DFT results

Compound  System  Method  Remark  Infrared band strength per cell for out-of-plane polarisation [km/mol]
GaAs(110) fully covered with Ga–OH and As–H groups (one adsorbate per top-layer Ga or As)  band of the Ga-O stretch of OH bonded to Ga (5 modes per cell) at the reacting site before the step O-H* + MoO2Cl2 → O-MoO2Cl* + HCl, 1.4 nm² supercell  r²SCAN+rVV10  not checked against measurements  83
uncovered (111) face of iridium  band of the rock of CH3 bonded to C (mixed with the twist of CH2 bonded to C and Ir; the lower in wavenumber of 2 such; 2 modes per cell) at the reacting site before the step Et* + H* → C2H6 (earlier: C2H6 dissociates at a bond to H), 1.0 nm² supercell  r²SCAN+rVV10  not checked against measurements  3.5
OH-terminated amorphous SiO2 (4.1 OH nm⁻²)  band of the Si-O stretch of OH bonded to Si (the higher in wavenumber of 2 such; 2 modes per cell) at the reacting site before the step O-H* + O-Hf(C5H5)(NMe2)2* → (O)2Hf(C5H5)(NMe2)* + HNMe2 (earlier: HfCp(NMe2)3 binds at O-H and loses NMe2 as HNMe2), 1.5 nm² supercell  r²SCAN+rVV10  not checked against measurements; one small patch, and a learned potential made the glass  360
β-Si3N4(10-10) surface terminated with 4.5 NH2 and 4.5 NH per nm²  band of the bend of NH bonded to two Si (mixed with the rock of CH3 bonded to N; 2 modes per cell) at the reacting site after the step N-H* + Hf(NMe2)4 → N-Hf(NMe2)3* + HNMe2, 1.3 nm² supercell  r²SCAN+rVV10  not checked against measurements; the product may have lower forms  2.2